Simulation summary

clean Mo(110) vs. a-Si$_3$N$_4$, σ(NH$_2$) = 4.3 nm⁻², σ(NH) = 4.3 nm⁻², initial uptake of tricarbonyl(cycloheptatriene)molybdenum after the inhibitor aniline (100 Pa; a layer with a one-molecule gap in each cell wherever it stays), precursor at 10 Pa
functional: transition-state theory on optB88-vdW//r2SCAN+rVV10 (no better than guessing on published processes)
remark: r2SCAN+rVV10 missed its lab check on sticking probabilities; first steps on ideal surfaces, not a film's selectivity; one patch of a glass that a learned potential made; the slab has a lower form; this approach missed its lab check on selectivity; uptake on Mo(110) may be too high
log10(R_Mo(110)/R_Si$_3$N$_4$) for uptake at 150 °C: 12.3
log10(R_Mo(110)/R_Si$_3$N$_4$) for uptake at 250 °C: 11.0
log10(R_Mo(110)/R_Si$_3$N$_4$) for uptake at 350 °C: 10.1